HSE06 hybrid DFT gives MnS8V4 [F-43m] a calculated band gap Eg of 1.22 eV.